DFT results

An O dangling bond (backed by one Si) with added CH3 (charge 0; 4.8 Å into the amorphous SiO2 from the interface; nearest its centre are C at 0.1 Å, H at 1.1 Å and H at 1.1 Å) in a stack of SiO2/Si(001) interface was studied in PBEsol on HSE06 geometries (remark: atoms' shifts narrowly missed their lab check; one small model of the interface), where its initial-state O 1s binding-energy shift caused by the defect (one atom 1.4 Å from the defect's centre) equals 0.20 eV, its initial-state Si 2p binding-energy shift caused by the defect (one atom 2.6 Å from the defect's centre) equals 0.08 eV, its initial-state O 1s binding-energy shift caused by the defect (one atom 2.9 Å from the defect's centre) equals 0.05 eV, its initial-state O 1s binding-energy shift caused by the defect (one atom 3.0 Å from the defect's centre) equals 0.07 eV, its initial-state O 1s binding-energy shift caused by the defect (one atom 3.2 Å from the defect's centre) equals 0.01 eV and its initial-state O 1s binding-energy shift caused by the defect (one atom 3.4 Å from the defect's centre) equals 0.16 eV.